First-principles data

Compound  Method  Remark  Result
amorphous SiO2/largely crystalline HfO2 with an oxide layer of 75% Ho and 25% Nb  r2SCAN with HSE06's opening  a learned potential made the glass; 4f levels left out  computed slab gap 4.532 eV
lead(001) on niobium pentoxide (111)  r2SCAN+rVV10 with HSE06 band edges  -  electron barrier 0.54 eV
Sn3Rh in contact with zirconia  r²SCAN  a learned potential made the glass; this method failed a lab check: effective work function on HfO₂  effective work function 4.250 eV
calcium(111) on vanadium carbide (001)  r2SCAN+rVV10  -  work of separation 1.89 J/m²; work of adhesion (at most twice the metal's surface energy) 1.12 J/m²; contact angle 0 degrees; spacing 2.27 Å
cubic triiron aluminide (110) with a cubic iron rhodium (110) overlayer  r2SCAN+rVV10  -  work of separation 5.26 J/m²; shortest distance across 2.42 Å; contact potential 0.19 eV
cubic RbHgF3(100) with an orthorhombic copper monotelluride (001) overlayer  r2SCAN+rVV10  -  shortest distance across 2.88 Å; interface dipole -1.05 eV
Pnma NiSi(111) on P63/mmc InGaO3(10-10)  r2SCAN+rVV10  -  shortest distance across 1.68 Å; interface dipole 0.35 eV
tetragonal zirconium silicon sulfide (001) on a titanium dioxide (112) (I4_1/amd) substrate  r2SCAN+rVV10 with HSE06 band edges  this method failed a lab check: a barrier's change between two metals on one substrate  electron barrier 0.32 eV; hole barrier 3.27 eV